## barium rhodium vanadium oxide BaRhV<sub>2</sub>O<sub>8</sub> [P-3]
r2SCAN shifted to the HSE06 gap results
static refractive index n(0): 2.33
electronic contribution to the dielectric constant: 5.44
589 nm refractive index: 2.32
birefringence Δn at long wavelengths: 0.075
refractive-index anisotropy at 589 nm: 0.300
direct-transition absorption onset at α = 1 × 10⁴ cm⁻¹: 1.56 eV

## lead indium protactinium telluride Pb<sub>2</sub>In<sub>3</sub>PaTe<sub>6</sub> [C2/m]
r2SCAN+rVV10 shifted to the HSE06 gap results
static refractive index n(0): 3.83
electronic contribution to the dielectric constant: 14.7
589 nm refractive index: 4.21
birefringence Δn at long wavelengths: 0.113
refractive-index anisotropy at 589 nm: 0.113
direct-transition absorption onset at α = 1 × 10⁴ cm⁻¹: 1.42 eV

## ytterbium aluminium garnet (Yb<sub>3</sub>Al<sub>5</sub>O<sub>12</sub>)
r2SCAN shifted to the HSE06 gap results
static refractive index n(0): 1.73
electronic contribution to the dielectric constant: 3.01
589 nm refractive index: 1.75
Abbe value: 74
direct-transition absorption onset at α = 1 × 10⁴ cm⁻¹: 5.05 eV
calculated E<sub>onset</sub> − E<sub>g</sub>: 0.00 eV
lab value: refractive index 1.83 (garnet, at 1060 nm)

## Sr<sub>10</sub>N<sub>5</sub>Br<sub>4</sub>Cl [R-3m]
r2SCAN shifted to the HSE06 gap results
static refractive index n(0): 2.09
electronic contribution to the dielectric constant: 4.36
589 nm refractive index: 2.20
birefringence Δn at long wavelengths: 0.020
refractive-index anisotropy at 589 nm: 0.020
Abbe value: 11

## rubidium uranium osmium oxide Rb<sub>2</sub>U<sub>3</sub>OsO<sub>12</sub> [C2/m]
r2SCAN shifted to the HSE06 gap results
static refractive index n(0): 2.08
electronic contribution to the dielectric constant: 4.32
589 nm refractive index: 2.23
birefringence Δn at long wavelengths: 0.068
refractive-index anisotropy at 589 nm: 0.080
direct-transition absorption onset at α = 1 × 10⁴ cm⁻¹: 2.23 eV

## C12H12Cl2CoN2 [P-1]
r2SCAN+rVV10 shifted to the HSE06 gap results
static refractive index n(0): 1.71
electronic contribution to the dielectric constant: 2.92
589 nm refractive index: 1.74
birefringence Δn at long wavelengths: 0.172
refractive-index anisotropy at 589 nm: 0.183
Abbe value: 35

## FePtPaO6 [P-31c]
r2SCAN+U shifted to the HSE06 gap results
static refractive index n(0): 2.50
electronic contribution to the dielectric constant: 6.25
589 nm refractive index: 2.67
birefringence Δn at long wavelengths: 0.152
refractive-index anisotropy at 589 nm: 0.154
Abbe value: 10

## sodium indium tin fluoride NaInSnF<sub>6</sub> [P4<sub>2</sub>nm]
r2SCAN shifted to the HSE06 gap results
static refractive index n(0): 1.60
electronic contribution to the dielectric constant: 2.57
589 nm refractive index: 1.64
birefringence Δn at long wavelengths: 0.017
refractive-index anisotropy at 589 nm: 0.016
Abbe value: 24

## Na<sub>3</sub>H<sub>2</sub>At [I4/mmm]
r2SCAN shifted to the HSE06 gap results
static refractive index n(0): 1.86
electronic contribution to the dielectric constant: 3.46
589 nm refractive index: 1.93
birefringence Δn at long wavelengths: 0.006
refractive-index anisotropy at 589 nm: 0.011
Abbe value: 18

## C<sub>11</sub>H<sub>19</sub>Cl<sub>2</sub>NO<sub>3</sub>RuS<sub>2</sub> [P-1]
r2SCAN+rVV10 shifted to the HSE06 gap results
static refractive index n(0): 1.82
electronic contribution to the dielectric constant: 3.33
589 nm refractive index: 1.98
birefringence Δn at long wavelengths: 0.267
refractive-index anisotropy at 589 nm: 0.555
direct-transition absorption onset at α = 1 × 10⁴ cm⁻¹: 2.27 eV

## C<sub>20</sub>H<sub>13</sub>BrO<sub>2</sub>S [P-1]
r2SCAN+rVV10 shifted to the HSE06 gap results
static refractive index n(0): 1.92
electronic contribution to the dielectric constant: 3.68
589 nm refractive index: 2.01
birefringence Δn at long wavelengths: 0.476
refractive-index anisotropy at 589 nm: 0.608
Abbe value: 11

## LaCuPBr [R-3m]
r2SCAN+rVV10 shifted to the HSE06 gap results
static refractive index n(0): 2.96
electronic contribution to the dielectric constant: 8.76
589 nm refractive index: 3.75
birefringence Δn at long wavelengths: 0.064
refractive-index anisotropy at 589 nm: 0.070
direct-transition absorption onset at α = 1 × 10⁴ cm⁻¹: 1.79 eV

## VP4O12 [P21]
r2SCAN+U shifted to the HSE06 gap results
static refractive index n(0): 1.64
electronic contribution to the dielectric constant: 2.70
589 nm refractive index: 1.68
birefringence Δn at long wavelengths: 0.129
refractive-index anisotropy at 589 nm: 0.159
Abbe value: 22

## potassium thallium tin bromide KTlSn<sub>2</sub>Br<sub>6</sub> [R3]
r2SCAN+rVV10 shifted to the HSE06 gap results
static refractive index n(0): 2.14
electronic contribution to the dielectric constant: 4.58
589 nm refractive index: 2.28
birefringence Δn at long wavelengths: 0.079
refractive-index anisotropy at 589 nm: 0.099
Abbe value: 9.8

## CaAl2GeO6 [R-3]
r2SCAN shifted to the HSE06 gap results
static refractive index n(0): 1.69
electronic contribution to the dielectric constant: 2.86
589 nm refractive index: 1.71
birefringence Δn at long wavelengths: 0.008
refractive-index anisotropy at 589 nm: 0.008
Abbe value: 66

## C<sub>14</sub>H<sub>14</sub>MnN<sub>2</sub>O<sub>5</sub>S<sub>2</sub> [C2/c]
r2SCAN+rVV10 shifted to the HSE06 gap results
static refractive index n(0): 1.76
electronic contribution to the dielectric constant: 3.10
589 nm refractive index: 1.80
birefringence Δn at long wavelengths: 0.308
refractive-index anisotropy at 589 nm: 0.351
Abbe value: 28

## Cs2TlZrOF5 [I4mm]
r2SCAN shifted to the HSE06 gap + spin-orbit coupling results
static refractive index n(0): 1.66
electronic contribution to the dielectric constant: 2.77
589 nm refractive index: 1.69
birefringence Δn at long wavelengths: 0.105
refractive-index anisotropy at 589 nm: 0.117
Abbe value: 38

## Pb2VO2(SeO3)2Cl [P21]
r2SCAN shifted to the HSE06 gap results
static refractive index n(0): 2.14
electronic contribution to the dielectric constant: 4.59
589 nm refractive index: 2.23
birefringence Δn at long wavelengths: 0.139
refractive-index anisotropy at 589 nm: 0.161
direct-transition absorption onset at α = 1 × 10⁴ cm⁻¹: 3.06 eV

## NiSbO(PO<sub>4</sub>)<sub>2</sub> [Pnma]
r2SCAN+U shifted to the HSE06 gap results
static refractive index n(0): 1.86
electronic contribution to the dielectric constant: 3.45
589 nm refractive index: 2.02
birefringence Δn at long wavelengths: 0.238
refractive-index anisotropy at 589 nm: 0.389
direct-transition absorption onset at α = 1 × 10⁴ cm⁻¹: 2.44 eV

## francium thallium fluoride FrTlF<sub>3</sub> [Fm-3m]
r2SCAN shifted to the HSE06 gap results
static refractive index n(0): 1.72
electronic contribution to the dielectric constant: 2.95
589 nm refractive index: 1.77
Abbe value: 19
direct-transition absorption onset at α = 1 × 10⁴ cm⁻¹: 4.03 eV
calculated E<sub>onset</sub> − E<sub>g</sub>: 0.57 eV

## rubidium cerium silver sulfide RbCeAgS<sub>3</sub> [Cmcm]
r2SCAN+rVV10 shifted to the HSE06 gap results
static refractive index n(0): 2.47
electronic contribution to the dielectric constant: 6.08
589 nm refractive index: 3.02
birefringence Δn at long wavelengths: 0.345
refractive-index anisotropy at 589 nm: 0.964
direct-transition absorption onset at α = 1 × 10⁴ cm⁻¹: 2.11 eV

## rubidium barium manganese sulfide RbBaMnS<sub>4</sub> [P2<sub>1</sub>/m]
r2SCAN+rVV10 shifted to the HSE06 gap results
static refractive index n(0): 2.53
electronic contribution to the dielectric constant: 6.38
589 nm refractive index: 2.54
birefringence Δn at long wavelengths: 0.274
refractive-index anisotropy at 589 nm: 0.447
direct-transition absorption onset at α = 1 × 10⁴ cm⁻¹: 1.43 eV

## ZnGaAsS [R3m]
r2SCAN shifted to the HSE06 gap results
static refractive index n(0): 2.74
electronic contribution to the dielectric constant: 7.53
589 nm refractive index: 3.03
birefringence Δn at long wavelengths: 0.091
refractive-index anisotropy at 589 nm: 0.173
direct-transition absorption onset at α = 1 × 10⁴ cm⁻¹: 2.04 eV

## Rb<sub>2</sub>MgGeTe<sub>4</sub> [I-42m]
r2SCAN+rVV10 shifted to the HSE06 gap results
static refractive index n(0): 2.48
electronic contribution to the dielectric constant: 6.14
589 nm refractive index: 2.83
birefringence Δn at long wavelengths: 0.203
refractive-index anisotropy at 589 nm: 0.278
direct-transition absorption onset at α = 1 × 10⁴ cm⁻¹: 2.25 eV